Calculations on KBrCl$_6$ (space group C2/m) with optB86b-vdW (remark: doubtful) yield a CBM effective mass of 0.72 m_0.
Calculations on CdHg$_3$Zn$_3$S$_7$ (space group R3m) with WC yield a CBM effective mass of 0.07 m_0.
With r2SCAN meta-GGA, we obtain for Bi$_3$SbO$_2$S$_4$ (space group Cm) (under 6 GPa pressure) a CBM effective mass of 0.26 m_0.
Calculations on Lu$_3$SbO$_3$ (space group C2/m) with r2SCAN meta-GGA (remark: doubtful) yield a CBM effective mass of 4.39 m_0.
With LDA+U+SOC, we obtain for BaYAlO$_4$ (space group I4mm) a CBM effective mass of 0.54 m_0.
Calculations on LiTiIrSn (space group F-43m) with DFT (PBEsol) yield a CBM effective mass of 0.88 m_0.
Calculations on YCuF$_6$ (space group R-3) with PBEsol+U (remark: doubtful) yield a CBM effective mass of 2.11 m_0.
With rev-vdW-DF2, we obtain for cinnabar-type HgO (+1% axial strain in the [11-20] direction) (remark: doubtful: the k-points may have missed a band edge, or a crossing of bands) a CBM effective mass of 1.84 m_0.
With r2SCAN meta-GGA, we obtain for Na3TeF (space group Pm-3m) (remark: doubtful: differences from other cells or methods may come from unequal k-meshes, smearings or other settings) a CBM effective mass of 0.26 m_0.
Calculations on Ga$_2$Te$_2$ClBr (space group Cm) (with the lattice vectors of Al$_2$Te$_2$ClBr) with MS-PBEl yield a CBM effective mass of 0.37 m_0.
Calculations on CuBGe$_4$N$_4$ (space group P-43m) with r2SCAN meta-GGA yield a CBM effective mass of 0.45 m_0.
With AK13, we obtain for PTeF$_3$ (space group Pmn2$_1$) (under 8 GPa pressure) (remark: doubtful) a CBM effective mass of 1.95 m_0.
With HSE06 hybrid DFT, we obtain for cubic perovskite AgNiF$_3$ (space group Pm-3m) a CBM effective mass of 0.48 m_0.
Calculations on B2 SrSe with DFT (PBEsol) yield a CBM effective mass of 0.39 m_0.
With DFT (PBEsol), we obtain for HgAlGaSe$_2$Te$_2$ (space group C2) (remark: doubtful) a CBM effective mass of 0.13 m_0.
With HSE06 hybrid DFT, we obtain for ScCuHf$_2$N$_4$ (space group Cmcm) a CBM effective mass of 0.46 m_0.
Calculations on BaSbAsO$_6$ (space group P-31m) with DFT (PBEsol) yield a CBM effective mass of 0.56 m_0.
Calculations on Mg$_2$SeS (space group P-4m2) (-3% axial strain in the [100] direction) with DFT-LDA yield a CBM effective mass of 0.23 m_0.
Calculations on TaNbO$_5$ (space group Pm) (+1.6% isotropic strain within the (001) plane) with r2SCAN meta-GGA (remark: doubtful) yield a CBM effective mass of 0.49 m_0.
With r2SCAN+D3(BJ), we obtain for C$_{26}$H$_{10}$N$_4$S$_4$ (space group P-1) (remark: doubtful) a CBM effective mass of 1.39 m_0.
Calculations on Cu$_2$ZnCdGa$_2$S$_6$ (space group P1) (+2.4% isotropic strain within the (001) plane) with HSE06 hybrid DFT yield a CBM effective mass of 0.18 m_0.
With DFT (PBEsol), we obtain for BaCaAl$_4$Se$_4$Te$_4$ (space group C222) (-0.75% axial strain in the [010] direction) a CBM effective mass of 0.39 m_0.
Calculations on Cd$_2$Zn$_2$Se$_3$Te (space group C2) (+1% isotropic strain within the (001) plane) with mBEEF yield a CBM effective mass of 0.11 m_0.
Calculations on Ag2BeGeO4 (space group I-4) with r2SCAN meta-GGA yield a CBM effective mass of 0.32 m_0.